First-principles data

crystal  symmetry  case  method  remark  result
Mn₄Rh₄Ir₃PtSi₄  P4̄3m  -  HISS  -  calculated band gap 0.00 eV
InAlPAs  Pmm2  -  rVV10  doubtful: it includes the strain energy of another functional's geometry  energy of formation -0.36 eV/atom
NbMo₃Se₆Te₂  P3m1  -  r2SCAN+D3(BJ)  -  lattice constant a 3.396 Å; lattice constant c 26.38 Å; density 6.994 g/cm³; mean distance to the nearest neighbour 2.579 Å; shortest distance from Nb to its first shell of neighbours 2.561 Å; longest distance from Nb to its first shell of neighbours 2.769 Å
In2AlPAs2  Pm  +1% uniaxial strain along [001]  DFT-r2SCAN  -  mean electron mass 0.07 m_e
PrFe₂C₂  I4/mmm  -  optPBE-vdW  -  density of states within about 0.2 eV of the Fermi level 2.045 states/eV per atom; largest spin moment on one atom 0.113 μB
Sc2MnRh3  Cmmm  -  PET-OMat-S (machine-learned potential)  -  lowest optical phonon at the zone centre (negative if imaginary) 102.6 cm⁻¹
Bi4S3Te3  Cm  -3% biaxial strain in the (0001) plane  rev-vdW-DF2  doubtful: it relaxed to a cell whose proportions differ from the given one's by over 8%  volume 29.3 Å³/atom
WC-type niobium nitride  P6̄m2  +2.25% [11̄00]/[0001] shear strain  MS2  -  density of states within about 0.2 eV of the Fermi level 0.093 states/eV per atom